Computed values

CaI6Sr2, substitutional tellurium impurity at the iodine site (TeI) (next to 2 Ca and 1 Sr) in a sheet, 1 of 18 replaced by r2SCAN → total magnetization of the cell 1 μB, largest single-site spin moment (m_max) 0.594 μB
CsNaO3Ti (No. 63), substitutional bromine impurity at the oxygen site (BrO) (6-fold site), 1 of 24 replaced by TASK → total magnetization of the cell 1 μB, largest single-site spin moment (m_max) 0.829 μB
O2Zn (No. 205), substitutional palladium impurity at the zinc site (PdZn), 1 of 16 replaced by PBEsol → total magnetization of the cell 2 μB, largest single-site spin moment (m_max) 1.150 μB
Br7ClLi4Mn2 (No. 1), dopants close together by mBEEF → total magnetization of the cell 20 μB, largest single-site spin moment (m_max) 4.569 μB
nevskite (BiSe) (P-3m1), V substituting for Bi (site 1 of 3), 1 in 18 by r2SCAN+rVV10 (remark: doubtful: the moment doesn't fit the electron count, so bands are partly filled on this k-mesh) → total magnetization of the cell 2.546 μB, largest single-site spin moment (m_max) 2.422 μB
Mg2Zn6S7Se (Pm), As substituting for S (site 1 of 7), 1 in 14 by LMBJ (remark: doubtful: the moment doesn't fit the electron count, so bands are partly filled on this k-mesh) → total magnetization of the cell 0.778 μB, largest single-site spin moment (m_max) 0.281 μB
α-CuI2O6, substitutional chromium impurity at the copper site (CrCu), 1 of 4 replaced by BLYP (remark: doubtful: the moment doesn't fit the electron count, so bands are partly filled on this k-mesh) → total magnetization of the cell 4.354 μB, largest single-site spin moment (m_max) 2.685 μB
spinel MgO4V2, substitutional calcium impurity at the vanadium site (Ca_V), 12.5% Ca doping by HSE06 (remark: not the ground state) → total magnetization of the cell 13 μB, largest single-site spin moment (m_max) 1.857 μB
Na3NbSe4 (No. 217), neutral niobium antisite on the sodium site (NbNa), supercell size: 32 atoms by PBEsol → total magnetization of the cell 2 μB, largest single-site spin moment (m_max) 0.874 μB
MgCuP (F-43m), neutral Cu-on-Mg antisite, 24-atom cell by PBEsol (remark: doubtful) → total magnetization of the cell 0.231 μB, largest single-site spin moment (m_max) 0.015 μB
BBaF2GaO3 (No. 176), substitutional zinc impurity at the gallium site (ZnGa), 1 of 6 replaced by PBEsol → total magnetization of the cell 1 μB, largest single-site spin moment (m_max) 0.114 μB
RaCuB2O5 (C2), neutral Cu interstitial, 27-atom cell by r2SCAN+rVV10 (remark: doubtful) → total magnetization of the cell 2 μB
Bi2Se3O10 (C2/c), Sb substituting for Se (3-fold site), 1 in 6 by PBEsol → total magnetization of the cell 1 μB, largest single-site spin moment (m_max) 0.146 μB
monoclinic O3W (No. 14), substitutional magnesium impurity at the tungsten site (MgW) (site 1 of 2), 1 of 8 replaced by PBEsol (remark: doubtful: the moment doesn't fit the electron count, so bands are partly filled on this k-mesh) → total magnetization of the cell 3.333 μB, largest single-site spin moment (m_max) 0.696 μB
AlGa5In2P8 (No. 156), neutral missing phosphorus atom (VP) (site 3 of 8), supercell size: 48 atoms by HSE06 → total magnetization of the cell 1 μB, largest single-site spin moment (m_max) 0.168 μB
Ba3HfO9Ti2 (No. 164), substitutional gallium impurity at the titanium site (GaTi), 1 of 6 replaced by SCAN+rVV10 (remark: doubtful) → total magnetization of the cell 1 μB
Sc2Zr3N4 (P-3m1), Ti substituting for Sc, 1 in 8 by r2SCAN (remark: doubtful) → total magnetization of the cell 1.584 μB
MgBi2O6 (P42/mnm), Cr substituting for Bi, 1 in 8 by r2SCAN → total magnetization of the cell 1 μB
Cr2NbSe6, neutral missing selenium atom (VSe) (next to 2 Cr and 1 Nb) in a sheet, supercell size: 27 atoms by WC (remark: doubtful) → total magnetization of the cell 15.03 μB
3R-MoS2 (No. 160), substitutional iodine impurity at the sulfur site (IS) (site 2 of 2), 1 of 32 replaced by vdW-DF → total magnetization of the cell 0.995 μB, largest single-site spin moment (m_max) 0.193 μB
Sr2YAsO6 (R-3), neutral Sr vacancy, 30-atom cell by r2SCAN → total magnetization of the cell 2 μB, largest single-site spin moment (m_max) 0.314 μB
O6TaTiV (No. 102), neutral titanium antisite on the vanadium site (Ti_V), supercell size: 36 atoms by SCAN+rVV10 → total magnetization of the cell 7 μB, largest single-site spin moment (m_max) 2.017 μB
Na3InCl6 (R-3), Te substituting for Cl, 1 in 18 by SCAN → total magnetization of the cell 1 μB, largest single-site spin moment (m_max) 0.478 μB
CaAg2C2O6 (R-3), Pb substituting for Ag, 1 in 8 by r2SCAN → total magnetization of the cell 1 μB, largest single-site spin moment (m_max) 0.170 μB
Zn4S3Se (Pmc21), Ga substituting for Zn (site 2 of 4), 1 in 16 by CAM-B3LYP (remark: doubtful) → total magnetization of the cell 0.500 μB, largest single-site spin moment (m_max) 0.150 μB
wurtzite-stannite Cu2MgS4Si, substitutional scandium impurity at the copper site (ScCu), 1 of 8 replaced by r2SCAN+rVV10 → total magnetization of the cell 1.952 μB, largest single-site spin moment (m_max) 0.582 μB
F6GaNb (No. 149), substitutional tungsten impurity at the niobium site (WNb), 1 of 6 replaced by r2SCAN → total magnetization of the cell 0.998 μB, largest single-site spin moment (m_max) 0.815 μB
AsNaO4Zn (No. 82), substitutional antimony impurity at the zinc site (SbZn), 1 of 5 replaced by LDA → total magnetization of the cell 1 μB, largest single-site spin moment (m_max) 0.271 μB
wolframite-type O4ScTa, substitutional zinc impurity at the scandium site (ZnSc), 1 of 4 replaced by LDA → total magnetization of the cell 0.996 μB, largest single-site spin moment (m_max) 0.105 μB
L12 Pd3Sn (No. 221), substitutional rhenium impurity at the palladium site (RePd), 1 of 24 replaced by r2SCAN (remark: doubtful: the moment doesn't fit the electron count, so bands are partly filled on this k-mesh) → total magnetization of the cell 2.64 μB, largest single-site spin moment (m_max) 1.842 μB
CaF5Ti (No. 15), substitutional sulfur impurity at the fluorine site (SF) (site 1 of 3), 1 of 20 replaced by PBEsol → total magnetization of the cell 3 μB, largest single-site spin moment (m_max) 0.658 μB
KMgH9C2O10 (No. 2), neutral interstitial oxygen (O_i), supercell size: 46 atoms by MVS → total magnetization of the cell 2 μB